AuMe3(PMe3) adsorbed on hydroxylated α-Al2O3(0001), with 15.3 bridging OH per nm², molecular adsorption, coverage 0.73 nm⁻² by RPBE-D3//r2SCAN+rVV10 (remark: not checked against measurements) => adsorption energy, negative when adsorption is favourable -1.17 eV
adsorbed SnCl4 on unpassivated Si(100) with a p(2×2) buckled-dimer reconstruction, molecular adsorption, coverage 0.85 nm⁻² by r2SCAN+rVV10 (remark: this method missed its lab check; partly dissociated, with a bond stretched by over 18%; at best metastable, as a reacted form is lower in r2SCAN+rVV10) => adsorption energy, negative when adsorption is favourable -4.35 eV
SiCl3CH3 on Si-terminated C54-TiSi2(111) by RPBE//rev-vdW-DF2 (remark: the same calculation in rev-vdW-DF2 missed its lab check) => surface binding energy of the adsorbate, Eb (negative if bound) 0.21 eV, formation energy with CH4(g), SiH4(g), HCl(g) and H2(g) as reference species -1.75 eV
Si2H6 adsorbed on Mo(110) precovered with 8.9 Cl per nm², 1.12 nm² cell by RPBE//rev-vdW-DF2 (remark: the same calculation in rev-vdW-DF2 missed its lab check on clean surfaces; an adsorbed state may be short-lived) => surface binding energy of the adsorbate, Eb (negative if bound) 0.19 eV
FeCp2 adsorbed on α-cristobalite SiO2(101) with 4.9 single silanols per nm², coverage 0.61 per nm², intact by rev-vdW-DF2//r2SCAN+rVV10 (remark: the same calculation in r2SCAN+rVV10 missed its lab check) => adsorption energy, negative when adsorption is favourable -0.55 eV
AlHMe2 adsorbed on hydroxylated anatase TiO2(001), with 4.7 terminal OH per nm², molecular adsorption, coverage 0.78 nm⁻² by RPBE-D3//r2SCAN+rVV10 (remark: not checked against measurements; the real surface's reconstruction is left out; counts from the monomer, though the vapour can be largely dimers; at best metastable, as a reacted form is lower in r2SCAN+rVV10) => adsorption energy, negative when adsorption is favourable -1.36 eV
acetone adsorbed on fluorinated monoclinic HfO2(-111), with 18.3 F per nm², molecular adsorption, coverage 0.76 nm⁻² by ωB97M-V//r2SCAN+rVV10 (remark: not checked against measurements; the surface is metastable, as it has a lower form; a bond of the surface opens) => adsorption energy, negative when adsorption is favourable -1.47 eV
MgCp2 adsorbed on β-Si3N4(0001) with 6.0 F and 6.0 NH per nm², molecular adsorption, coverage 0.67 nm⁻² by RPBE-D3//r2SCAN+rVV10 (remark: not checked against measurements) => adsorption energy, negative when adsorption is favourable -0.46 eV